r2SCAN-D4//ωB97X-D3(BJ) run on PtOCl⁺ formation from gas-phase PtOCl2 (e⁻ + PtOCl2 → PtOCl⁺ + Cl + 2e⁻) (remark: not checked against measurements; a ground state's spin is unsure) finished: thermochemical threshold energy at 0 K = 12.77 eV
B2GP-PLYP-D3(BJ)//ωB97X-D3(BJ) run on gas-phase dissociative electron attachment e⁻ + YCp2 → YCp + Cp⁻ (remark: not checked against measurements; a ground state's spin is unsure) finished: thermochemical threshold energy at 0 K = 2.42 eV